Q: What does r2SCAN give for a Ga atom (bonded to 5 O; 3.18 Å from the defect) at an O vacancy (charge +2; the missing O was bonded to 2 In and 1 Ga; nearest metals In at 2.2 Å, In at 2.2 Å, Ga at 2.9 Å, In at 3.1 Å and Ga at 3.2 Å) in In-Ga-O in the amorphous phase (In:Ga at. ratio 2:1) (remark: not checked against measurements; a learned potential made the glass; without the cell's charged background, about 0.2 eV higher per unit of positive charge; with the core hole its sign may differ)?
A: The initial-state Ga 1s core-level binding energy shift relative to the Ga average in the defect-free film is 0.35 eV and the initial-state Ga 1s core-level binding energy shift relative to the same atom in the defect-free structure is 0.08 eV.

Q: What does HSE06 (partly with r2SCAN force constants) + T-matrix give for the point defect I_C in 3C-SiC in F-43m (net charge +1 e) (remark: not checked against measurements; the defect's scattering is probably a little low; a charged defect's resonance can depend on the cell's size; from a small supercell, whose images affect the defect strongly)?
A: The lowest phonon scattering resonance frequency (sharp or broad) from phase-shift analysis is 3.4 THz.

Q: What does optB88-vdW//rev-vdW-DF2 give for CH₃C(C)NCCH₂ adsorbed on Al/Cu-terminated η2-CuAl(001) (axes b < c < a) (remark: the same calculation in rev-vdW-DF2 missed its lab check)?
A: The E_form (ref. CH₄(g), NH₃(g), H₂(g)) is 5.62 eV.

Q: What does PBEsol on HSE06 geometries give for Al_La-N_O in A-La₂O₃ (net charge 0, electron spin 1/2, host O site with 6 bonds to La averaging 2.73 Å, symmetry close to Cs) (remark: this charge is never the stable one)?
A: The integrated spin density summed over all Al sites is 0.00 electrons, the integrated spin density summed over all La sites is 0.06 electrons, the integrated spin density summed over all N sites is 0.83 electrons and the integrated spin density summed over all O sites is 0.12 electrons.